1. VPt6Pd [P4/mmm, No. 123]: DFT (PBEsol) DOS near E_F (about ±0.4 eV) 1.078 states/eV per atom
2. AgCu6 [I4/mmm]: r2SCAN+SOC DOS near E_F (about ±0.4 eV) 0.282 states/eV per atom
3. Co3Ni5Ge8 [Pm, No. 6], germanium-site antimony (Sb_Ge) (site 2 of 8), 1 in 16: r2SCAN+SOC DOS near E_F (about ±0.4 eV) 0.355 states/eV per atom
4. WIr2Co [Amm2, No. 38], iridium-site indium (In_Ir) (site 3 of 3), 1 in 16: DFT-LDA DOS near E_F (about ±0.4 eV) 0.746 states/eV per atom, spin polarization near E_F 0.14 %, maximum spin magnetic moment on a single atom 0.547 μB
5. ordered HfSnS2.5Te1.5 [Cm, No. 8], neutral missing tellurium atom (V_Te) (4-fold site), 36-atom cell: HSE06 hybrid DFT (remark: doubtful: the average over energy may be far from the value at the Fermi level itself, and can even change the other way) DOS near E_F (about ±0.4 eV) 0.074 states/eV per atom
6. Mg12In3Bi [P4/mmm], Pb substituting for Mg (site 1 of 5), 1 in 24: HSE06 hybrid DFT DOS near E_F (about ±0.4 eV) 0.339 states/eV per atom
7. B2 CoAl [Pm-3m], Rh substituting for Co, 1 in 16: r2SCAN meta-GGA DOS near E_F (about ±0.4 eV) 0.429 states/eV per atom
8. Ta2Co [I4/mcm, No. 140], tantalum-site zirconium (Zr_Ta), 1 in 16: HSE06 hybrid DFT DOS near E_F (about ±0.4 eV) 0.637 states/eV per atom
9. AgNiPtO4 [Imma, No. 74], neutral missing nickel atom (V_Ni), 28-atom cell: BEEF-vdW DOS near E_F (about ±0.4 eV) 0.443 states/eV per atom, spin polarization near E_F 2.95 %, net spin magnetic moment per cell 3.78 μB, maximum spin magnetic moment on a single atom 0.878 μB
10. Y6GaBi2 [P31m]: DFT (PBEsol) DOS near E_F (about ±0.4 eV) 1.386 states/eV per atom
11. YZn2Al2 [I4/mmm], Ga substituting for Al, 1 in 10: OFR2 DOS near E_F (about ±0.4 eV) 0.273 states/eV per atom
12. InAu2Bi [Pmmn, No. 59], neutral antisite gold on the bismuth sublattice (Au_Bi), 32-atom cell: DFT (PBEsol) DOS near E_F (about ±0.4 eV) 0.389 states/eV per atom
13. Y3AgIn5 [P31m], neutral In-on-Y antisite, 27-atom cell: DFT (PBEsol) DOS near E_F (about ±0.4 eV) 0.464 states/eV per atom
14. Ti4InSnC2 [P-6m2], neutral Ti-on-In antisite, 32-atom cell: r2SCAN meta-GGA DOS near E_F (about ±0.4 eV) 0.515 states/eV per atom
15. CoCu [P3m1], Fe substituting for Co (site 4 of 4), 25% Fe: optB86b-vdW DOS near E_F (about ±0.4 eV) 0.834 states/eV per atom, spin polarization near E_F -29.97 %, net spin magnetic moment per cell 6.827 μB, maximum spin magnetic moment on a single atom 2.210 μB
16. PtAu7 [Fm-3m, No. 225], neutral missing gold atom (V_Au) (next to 12 Au), 32-atom cell: HSE06 hybrid DFT DOS near E_F (about ±0.4 eV) 0.242 states/eV per atom
17. Ti2SiMoC4 [P3m1, No. 156], neutral missing molybdenum atom (V_Mo) (site 1 of 2), 48-atom cell: r2SCAN+SOC DOS near E_F (about ±0.4 eV) 0.308 states/eV per atom
18. α-YAl3, aluminum-site silicon (Si_Al), 1 in 18: DFT (PBEsol) DOS near E_F (about ±0.4 eV) 0.302 states/eV per atom
19. Y2Pt6P [C2/m, No. 12], neutral phosphorus self-interstitial (P_i), 36-atom cell: DFT (PBEsol) DOS near E_F (about ±0.4 eV) 0.404 states/eV per atom
20. LaYGa2 [P4/mmm, No. 123]: HSE06 hybrid DFT DOS near E_F (about ±0.4 eV) 0.393 states/eV per atom
21. ordered Sn2CdTe1.5S1.5 [Amm2, No. 38]: HSE06 hybrid DFT DOS near E_F (about ±0.4 eV) 0.091 states/eV per atom
22. Co2HfSi2 [I4/mmm]: LDA (VWN) DOS near E_F (about ±0.4 eV) 0.565 states/eV per atom
23. Ba5Sr2Ca5 [C2/m], Sc substituting for Sr, 1 in 6: EV93 DOS near E_F (about ±0.4 eV) 1.514 states/eV per atom
24. Sc2CoSiGe [C2/m, No. 12], scandium-site hafnium (Hf_Sc) (6-fold site), 1 in 12: DFT (PBEsol) DOS near E_F (about ±0.4 eV) 0.647 states/eV per atom